First-principles data

r2SCAN meta-GGA predicts that neutral hydrogen at an interstitial site in BaRh2Zn [R3m, #160] (periodic cell with 32 atoms) has a maximum host-atom displacement Δr_max of 0.163 Å.
r2SCAN meta-GGA gives a neutral vacant palladium site (9-fold site) in SrPd3Si [P4/nmm, #129] (periodic cell with 40 atoms) a maximum host-atom displacement Δr_max of 0.274 Å.
r2SCAN meta-GGA gives the neutral cadmium self-interstitial in ordered Cd0.875Hg0.125S0.875Se0.125 [Cm, #8] (periodic cell with 32 atoms) a maximum host-atom displacement Δr_max of 2.684 Å.
r2SCAN meta-GGA predicts that the neutral gallium self-interstitial in AgGaTe2 [P-4m2, #115] (periodic cell with 32 atoms) has a maximum host-atom displacement Δr_max of 0.116 Å.
HSE06 hybrid DFT gives neutral hydrogen at an interstitial site in Zr6CI12 [R-3, #148] (periodic cell with 38 atoms) a maximum host-atom displacement Δr_max of 0.246 Å.
r2SCAN meta-GGA gives the neutral silicon self-interstitial in Hf2RuSi2 [P4/mbm, #127] (periodic cell with 30 atoms) a maximum host-atom displacement Δr_max of 0.209 Å.
r2SCAN meta-GGA gives a neutral indium-on-palladium antisite defect in Sc4Pd2CuIn [R-3m, #166] (periodic cell with 32 atoms) a maximum host-atom displacement Δr_max of 0.169 Å.
r2SCAN meta-GGA gives the neutral oxygen self-interstitial in RaHfO3 [Pm-3m, #221] (periodic cell with 35 atoms) a maximum host-atom displacement Δr_max of 0.347 Å.